Formula	Space group	System	Theory	Remark	²⁹Si isotropic hf coupling (A$_{xx}$ + A$_{yy}$ + A$_{zz}$)/3 [MHz]	Anisotropic ²⁹Si hyperfine constant b (A∥ = a + 2b) [MHz]
4H-SiC	-	B$_{\mathrm{C}}$–N$_{\mathrm{C}}$, 4H polytype, charge +1, spin 1/2, on the hexagonal site of C and the quasi-cubic site of C, about C1 symmetry, nucleus: Si with 2 C at 1.87 Å, 1 N at 1.91 Å and 1 B at 1.92 Å, 1.92 Å from the atom with the most spin	r2SCAN on HSE06 geometries	the isotropic part lacks core polarization	20.6	-0.78
diamond cubic Si	Fd-3m	Al on Si's site next to interstitial Co, charge 0, spin 1, about C3v symmetry, nucleus: Si with 4 Si at 2.36 to 2.39 Å and 1 Co at 2.77 Å, 2.77 Å from the atom with the most spin, mean of 3 alike	r2SCAN on HSE06 geometries	the isotropic part lacks core polarization	-9.78	-0.99
beta-Si$_{3}$N$_{4}$	-	Ta$_{\mathrm{i}}$ defect, charge +2, spin 3/2, about S6 symmetry, nucleus: Si with 4 N at 1.70 to 1.78 Å, 2.85 Å from the atom with the most spin, mean of 6 alike	PBEsol on HSE06 geometries	the isotropic part lacks core polarization	-2.16	-0.58
α-quartz SiO$_{2}$	P3$_{2}$21	Ga$_{\mathrm{Si}}$ defect, charge 0, spin 1/2, about C1 symmetry, nucleus: Si with 4 O at 1.59 to 1.69 Å, 1.69 Å from the atom with the most spin	r2SCAN on HSE06 geometries	HSE06, which gave the structure, may spread the hole too far; the isotropic part lacks core polarization	31.5	-0.63